* o-lithium manganese dioxide, element: Mn: PBEsol+U+V (U and V by linear response) fundamental gap from Hubbard-corrected PBEsol (PBEsol+U+V) 2.38 eV
* tetragonal Na₆Ge₂O₇ (space group P4̄2₁m): r2SCAN cell volume per atom 13.7 Å³ per atom
* Cs3Tl2In (space group I4/mmm): PBE cell volume per atom 60.6 Å³ per atom
* monoclinic scandium cobalt hydride ScCoH₆ (space group C2/c): r2SCAN magnetic moment per atom 0.00 μB per atom
* cubic GdMg₅ intermetallic (space group F4̄3m): r2SCAN maximum local magnetic moment 7.53 μB, μ_0M_s 0.00 T, absolute value of the spin polarization at EF 0.0 %, energy by which FM order is favored over the best competing order -60 meV per magnetic atom
* defect pyrochlore TcPbO₃: r2SCAN formation energy per atom -1.48 eV/atom
* kesterite Ag2ZnGeS4 (space group I-4): r2SCAN formation energy per atom -0.49 eV/atom; vs experiment: Ag2ZnGeS4 (phase not stated): formation enthalpy = -449.2 kJ/mol (298.15 K, from equilibrium with GeS, GeS2 and ZnS, extrapolated from about 500 K, EMF of galvanic cells)
* orthorhombic radium nickel manganese oxide RaNiMn₂O₆ (space group Cmcm): r2SCAN cell volume per atom 13.8 Å³ per atom